Formula, Symmetry, System, Functional, Remark, Result
Zr3O, R-3c, "Bi atom occupying a Zr lattice site, 1 in 24", r2SCAN+SOC, -, density of electronic states g(E) within roughly 0.4 eV on either side of the Fermi level 0.597 states/eV per atom
Nb5Ge3, P63/mcm, "neutral O interstitial, 32-atom cell", r2SCAN-L, -, density of electronic states g(E) within roughly 0.4 eV on either side of the Fermi level 0.619 states/eV per atom
Sr2RuGa6, P-3, "Sn substituting for Ga, 1 in 18", DFT (LDA), -, density of electronic states g(E) within roughly 0.4 eV on either side of the Fermi level 0.457 states/eV per atom
Nb5TiC6, C2/m, "neutral Nb vacancy (site 3 of 3), 36-atom cell", r2SCAN+SOC, -, density of electronic states g(E) within roughly 0.4 eV on either side of the Fermi level 0.286 states/eV per atom
Ba4LaRu3O12, R-3m, "Fe substituting for Ru (site 1 of 2), 1 in 6", DFT-r2SCAN, "not the ground state; doubtful: the run may have ended in a false, metastable or unconverged electronic or spin state", density of electronic states g(E) within roughly 0.4 eV on either side of the Fermi level 0.250 states/eV per atom; DOS spin polarization near EF -91.71 %; net magnetic moment of the simulation cell (spin only) 12 μB; highest spin magnetic moment among all atomic sites 1.626 μB
RuCu8Al3, P3m1, "Au atom occupying a Cu lattice site (site 1 of 8), 3.12% Au", r2SCAN+SOC, -, density of electronic states g(E) within roughly 0.4 eV on either side of the Fermi level 0.354 states/eV per atom
ZrAg2In, Fm-3m, -, DFT-PBEsol, -, density of electronic states g(E) within roughly 0.4 eV on either side of the Fermi level 0.390 states/eV per atom
Ta2WCN2, P3m1, -, DFT-HSE06, -, density of electronic states g(E) within roughly 0.4 eV on either side of the Fermi level 0.054 states/eV per atom
PtSbSe, P213, "Bi substituting for Sb, 1 in 16", DFT-HSE06, -, density of electronic states g(E) within roughly 0.4 eV on either side of the Fermi level 0.343 states/eV per atom
ZrTiTe4, P2/m, -, r2SCAN+SOC, -, density of electronic states g(E) within roughly 0.4 eV on either side of the Fermi level 0.414 states/eV per atom
Al3B4N6As, R3m, "P atom occupying a N lattice site (site 1 of 6), 4.17% P", vdW-DF-cx, -, density of electronic states g(E) within roughly 0.4 eV on either side of the Fermi level 0.048 states/eV per atom
Fe6In2B, P-62m, -, DFT-HSE06, -, density of electronic states g(E) within roughly 0.4 eV on either side of the Fermi level 0.248 states/eV per atom; DOS spin polarization near EF -1.09 %; highest spin magnetic moment among all atomic sites 3.066 μB